Computed values

Within r2SCAN+rVV10, GaCr2Te4 in Fd-3m is found to have a size of the spin moment per chromium atom with spin-orbit interaction included of 3.38 μ_B and a total spin moment M_spin with spin–orbit coupling (SOC) of 6.76 μB per formula unit.

Within r2SCAN+rVV10, Zr2Te in C2/m is found to have an interband ε2 at 3 eV of 12 and an interband ε2 at 5 eV of 8.8.

Within DFT (r2SCAN), LaPt3Ga6 in P21/m is found to have a lanthanum 5d occupation number per atom of 2.2, a band center ε_5d − EF of occupied La states of -2.50 eV, a lanthanum 4f occupation number per atom of 0.2, a band center ε_4f − EF of occupied La states of -1.73 eV, a platinum 5d occupation number per atom of 8.9 and a band center ε_5d − EF of occupied Pt states of -3.81 eV.

Within DFT (r2SCAN), V5GeB2 in I4/mcm is found to have a ρλ product along the least favorable axis of 17.6 ×10⁻¹⁶ Ω m².

Rh3TiSc2 in P4/mmm was studied in DFT (r2SCAN), where its rigidity modulus equals 48.7 GPa, its Young's modulus E equals 133 GPa, its ν equals 0.36, its ρ_calc equals 7.72 g/cm3, its K equals 158 GPa and its universal anisotropic index equals 0.73.

Ga4La9 in I4/m was studied in DFT (r2SCAN), where its reflectivity (450 nm) equals 62 %, its reflectivity (550 nm) equals 62 %, its reflectivity (633 nm) equals 61 % and its reflectivity (650 nm) equals 61 %.

Within r2SCAN+U, Ba3Er2Cu2PtO10 in C2/m is found to have an average Bader volume of Ba of 22.5 Å^3, an average Bader volume of Er of 12.7 Å^3, an average Bader volume of Cu of 10.4 Å^3, an average Bader volume of Pt of 11.8 Å^3 and an average Bader volume of O of 13.0 Å^3.

Hf2Fe3Ge in P63/mmc was studied in DFT (r2SCAN), where its on-site magnetic moment m_Hf equals -0.50 μ_B and its on-site magnetic moment m_Fe equals 2.18 μ_B.

Sc3Ir2Sn3 in P-62m was studied in DFT (r2SCAN), where its principal component of the electric field gradient at the scandium site equals 4.97 ×10²¹ V/m², its electric field gradient asymmetry η at the scandium nucleus equals 0.50, its Sc NQCC (absolute value) equals 26.4 MHz, its highest-frequency Sc NQR line equals 5.52 MHz, its principal component of the electric field gradient at the tin site equals -13.5 ×10²¹ V/m² and its electric field gradient asymmetry η at the tin nucleus equals 0.15.

InNaRb2O3 in Cmme was studied in DFT (r2SCAN), where its principal component of the electric field gradient at the sodium site equals -1.32 ×10²¹ V/m², its electric field gradient asymmetry η at the sodium nucleus equals 0.27, its Na NQCC (absolute value) equals 3.33 MHz, its highest-frequency Na NQR line equals 1.69 MHz, its principal component of the electric field gradient at the indium site equals -11.5 ×10²¹ V/m² and its electric field gradient asymmetry η at the indium nucleus equals 0.43.

Within DFT (r2SCAN), Au2Cs6O in P21/c is found to have a calculated band gap of 0.00 eV.

AuTi4C2P in P-6m2 was studied in DFT (r2SCAN), where its D(EF) with spin-orbit interaction equals 0.65 per eV per atom.